Task: estimate the DFT-r2SCAN result for Zn8IrCu3 (Pm-3m).
Answer: B0 93 GPa

Q: What does SOGGA11 give for TiP (I4_1md)?
A: The net magnetic moment μ is 0.2 μ_B/atom.

Task: estimate the PBEsol+DMFT result for SiMnSe4 (C2/m) (+1% biaxial strain in the (100) plane).
Answer: largest paramagnetic-state d-shell local moment at long times 3.155 Bohr magnetons and maximum equal-time d-shell moment 3.391 Bohr magnetons

Q: What does rMGGAC give for HfRu2Cu (P4/mmm) (remark: doubtful: the run may have ended in a false, metastable or unconverged electronic or spin state)?
A: The D(E) averaged from about 0.2 eV below to about 0.2 eV above EF is 1.010 states/eV per atom and the mean Fermi speed is 3.712 10⁵ m/s.

Task: estimate the BLYP+D3 result for Se2Te (C2).
Answer: mean atomic volume 31 Å3/atom

Q: What does DFT-PBEsol give for WIn2O6 (C2/m)?
A: The mean atomic volume is 12 Å3/atom.

Task: estimate the DFT-r2SCAN result for Ti3Zr2Ge4 (P2_1/c) (+1.6% biaxial strain in the (001) plane).
Answer: D(E) averaged from about 0.4 eV below to about 0.4 eV above EF 0.590 states/eV per atom, total energy per atom referenced to zero strain 7.767 meV/atom and average in-plane normal stress (+ tensile, − compressive) 4.582 GPa

Task: estimate the DFT-PBEsol result for NbTi5C3 (P31m) (remark: without LO-TO splitting).
Answer: ω_max(Γ) 663 cm^-1

Task: estimate the HSEsol result for GaRu3Ge2 (P-6m2).
Answer: D(E) averaged from about 0.4 eV below to about 0.4 eV above EF 0.697 states/eV per atom

Q: What does DFT (LDA) give for Zr3SrBaO8 (Cm) (remark: doubtful)?
A: The mh* (harmonic average over directions) is 3.024 m_e.

Task: estimate the GFN1-xTB (tight binding) result for W4S2Se5Te (P3m1).
Answer: C33 99.33 GPa, C44 20.03 GPa and νH 0.210

Q: What does rVV10 give for C6Cl4O2 (P2_1/c) (+4.5% biaxial strain in the (001) plane)?
A: The total energy per atom referenced to zero strain is 2.786 meV/atom and the average in-plane normal stress (+ tensile, − compressive) is 0.527 GPa.

Task: estimate the DFT-HSE06 result for CaN6 (Fddd) (-2.4% biaxial strain in the (100) plane).
Answer: mean atomic volume 13 Å3/atom

Task: estimate the DFT-HSE06 result for MgHfBi (P4/nmm).
Answer: D(E) averaged from about 0.2 eV below to about 0.2 eV above EF 0.205 states/eV per atom

Q: What does r2SCAN+rVV10 give for Ni3PtS6 (R-3) (R-3 order with 50% unlike pairs)?
A: The mean atomic volume is 15 Å3/atom.

Task: estimate the rSCAN result for AlPd3Ni3Ti5 (Imm2).
Answer: calculated E_gap 0.0 eV

Q: What does DFT-PBEsol give for PtPdTi6 (Pm-3)?
A: The minimum optical phonon frequency ω_min at the Γ point (imaginary modes negative) is 125.5 cm^-1.

Task: estimate the MACE-MPA-0 (machine-learned potential) result for Ti5VTa4 (P4/mmm).
Answer: formation energy 0.1 eV atom⁻¹

Task: estimate the PET-OMat-S (machine-learned potential) result for TlSiP (R3m).
Answer: VRH shear modulus G 29.35 GPa, Young's modulus (Voigt–Reuss–Hill average) 74.65 GPa, C11 90.84 GPa, C12 36.39 GPa, C13 30.21 GPa and C33 117.1 GPa

Q: What does DFT-PBEsol give for PdNiAg2Cs2Se4 (Pmm2)?
A: The formation energy is -0.3 eV atom⁻¹.

Task: estimate the r2SCAN+D3(BJ) result for C7H4BrNS (P2_1) (at 1.5 GPa).
Answer: mh* (harmonic average over directions) 2.643 m_e

Task: estimate the DFT-PBEsol result for Cu3In (Pmmn).
Answer: mean atomic volume 14 Å3/atom

Q: What does r2SCAN+rVV10 give for H4PbNCl3 (R3) (remark: doubtful: two programs disagree under rev-vdW-DF2)?
A: The cell parameter along the c axis is 10.69 Å.

Q: What does SevenNet-0 (machine-learned potential) give for HHgOF (Pmn2_1)?
A: The B0 is 58 GPa.